single Cd atom on freestanding pristine monolayer 1T-PtSe2 (where the adatom comes to rest) was studied in r2SCAN+rVV10, where its Cd Bader charge equals 0.37 e, its Hirshfeld moment on Cd equals 0.00 Bohr magnetons, its total spin magnetic moment equals 0 Bohr magnetons and its shortest Cd-Se distance equals 2.92 Å.